{"formula": "YCu2Si2", "sg": "I4/mmm, #139", "xc": "r2SCAN", "lattice parameter a [Å]": 3.9634, "unit cell dimension c [Å]": 9.9124}
{"formula": "HfPtGa", "sg": "P-62c, #190", "xc": "r2SCAN", "lattice parameter a [Å]": 7.125, "unit cell dimension c [Å]": 7.043}
{"formula": "polar orthorhombic (Pca21) ZrO2 with Al on 6.25% of the cation sites and W on 3.12% of the cation sites", "case": "stress-free, one quasi-random Zr29Al2WO64 cell", "xc": "r2SCAN+rVV10", "remark": "not checked against measurements", "lattice parameter a [Å]": 5.297, "b [Å]": 5.031, "c-axis length [Å]": 5.068}
{"formula": "zinc blende AlN with Zn on 4.17% of the cation sites and Si on 4.17% of the cation sites", "case": "stress-free, one quasi-random Al44Zn2Si2N48 cell", "xc": "LDA", "remark": "not checked against measurements", "lattice parameter a [Å]": 4.341}